Formula  Symmetry  Functional  Result
TaNiTe$_2$  Pmna, no. 53  r2SCAN+rVV10  exfoliation energy 23.9 meV Å⁻²; exfoliation energy excluding the vdW contribution 6.21 meV Å⁻²
MnGe$_2$Se$_4$  R-3m, no. 166  r2SCAN+rVV10  exfoliation energy 21.1 meV Å⁻²
2H-WS$_2$  -  r2SCAN+D4  exfoliation energy 20.7 meV Å⁻²; ionisation energy of a free-standing layer 5.932 eV; areal magnetization of an isolated monolayer 0 μB per nm²; calculated monolayer E$_g$,dir − E$_g$ 0.00 eV; calculated band gap increase from bulk to freestanding monolayer 0.78 eV
PbTiO$_3$  R-3, no. 148  r2SCAN+U+rVV10  exfoliation energy 17.15 meV Å⁻²
Ta$_2$Te$_3$  C2/m, no. 12  r2SCAN+D4  exfoliation energy 17.21 meV Å⁻²
Mg$_4$NiO$_4$(OH)$_2$  R-3m, no. 166  r2SCAN+U+rVV10  exfoliation energy 40.2 meV Å⁻²; exfoliation energy excluding the vdW contribution 21.7 meV Å⁻²
Si$_2$Te  Cmcm, no. 63  r2SCAN+D4  exfoliation energy 16.4 meV Å⁻²; exfoliation energy excluding the vdW contribution 5.97 meV Å⁻²
TaMoTe$_4$  Pmn2$_1$, no. 31  r2SCAN+D4  exfoliation energy 21.0 meV Å⁻²
rhombohedral Bi2Te3  R-3m  r2SCAN+rVV10  exfoliation energy 19.1 meV Å⁻²; exfoliation energy excluding the vdW contribution 4.96 meV Å⁻²
Au$_3$F$_8$  P2$_1$/c, no. 14  r2SCAN+D4  exfoliation energy 21.1 meV Å⁻²; exfoliation energy excluding the vdW contribution 12.95 meV Å⁻²
SbAsSe$_3$  Pnma, no. 62  r2SCAN+D4  exfoliation energy 19.6 meV Å⁻²; ionisation energy of a free-standing layer 5.306 eV; areal magnetization of an isolated monolayer 0 μB per nm²; calculated monolayer E$_g$,dir − E$_g$ 0.25 eV; calculated band gap increase from bulk to freestanding monolayer 0.35 eV
PtTe$_2$  P-3m1, no. 164  optB88-vdW  exfoliation energy 29.8 meV Å⁻²
ScInSe$_3$  R3m, no. 160  r2SCAN+rVV10  exfoliation energy 23.7 meV Å⁻²; exfoliation energy excluding the vdW contribution 9.79 meV Å⁻²
SbTeSe$_4$  P2/m, no. 10  r2SCAN+rVV10  exfoliation energy 20.8 meV Å⁻²; exfoliation energy excluding the vdW contribution 6.41 meV Å⁻²
Sn$_2$Te$_5$  C2/m, no. 12  r2SCAN+rVV10  exfoliation energy 24.3 meV Å⁻²; exfoliation energy excluding the vdW contribution 10.67 meV Å⁻²
NiMo2S4  P-3m1  r2SCAN+rVV10  exfoliation energy 25.6 meV Å⁻²
NdTe3  Cmcm  r2SCAN+rVV10  exfoliation energy 22.8 meV Å⁻²; exfoliation energy excluding the vdW contribution 5.69 meV Å⁻²
Ge8Se7S  P-1  r2SCAN+D4  exfoliation energy 26.7 meV Å⁻²; exfoliation energy excluding the vdW contribution 13.19 meV Å⁻²
K$_2$AuGa  R3m, no. 160  r2SCAN+rVV10  exfoliation energy 16.1 meV Å⁻²; exfoliation energy excluding the vdW contribution 12.14 meV Å⁻²
1T-HfS$_2$  -  vdW-DF3-opt2  exfoliation energy 20.7 meV Å⁻²
ZrGeTe$_4$  Cmc2$_1$, no. 36  r2SCAN+D4  exfoliation energy 18.2 meV Å⁻²
Sr$_3$Bi$_2$Se$_6$  R-3m, no. 166  r2SCAN+rVV10  exfoliation energy 18.3 meV Å⁻²
TaNbSe  P4/nmm, no. 129  r2SCAN+D4  exfoliation energy 26.8 meV Å⁻²; exfoliation energy excluding the vdW contribution 9.72 meV Å⁻²
Cr$_3$Nb$_5$Se$_{20}$  Pm, no. 6  r2SCAN+rVV10  exfoliation energy 25.7 meV Å⁻²; exfoliation energy excluding the vdW contribution 7.1 meV Å⁻²
TiTe$_5$  Cmcm, no. 63  r2SCAN+D4  exfoliation energy 14.4 meV Å⁻²; exfoliation energy excluding the vdW contribution 4.3 meV Å⁻²
LaMgI$_5$  Cmcm, no. 63  r2SCAN+rVV10  exfoliation energy 12.2 meV Å⁻²
NbSeS  P-3m1, no. 164  r2SCAN+D4  exfoliation energy 18.8 meV Å⁻²; exfoliation energy excluding the vdW contribution 5.54 meV Å⁻²
ZrTe$_5$  Cmcm, no. 63  r2SCAN+rVV10  exfoliation energy 16.7 meV Å⁻²; exfoliation energy excluding the vdW contribution 3.62 meV Å⁻²
Ta3Te2  I4/mmm  r2SCAN+D4  exfoliation energy 23.23 meV Å⁻²
CrNb3Se10  Cm  r2SCAN+rVV10  exfoliation energy 23.9 meV Å⁻²; exfoliation energy excluding the vdW contribution 5.82 meV Å⁻²
InSbSe  Pm  r2SCAN+rVV10  exfoliation energy 15.9 meV Å⁻²; ionisation energy of a free-standing layer 5.703 eV; areal magnetization of an isolated monolayer 0 μB per nm²; calculated monolayer E$_g$,dir − E$_g$ 0.22 eV; calculated band gap increase from bulk to freestanding monolayer 0.70 eV
FeNbTe$_3$  P2$_1$/m, no. 11  r2SCAN+rVV10  exfoliation energy 20.97 meV Å⁻²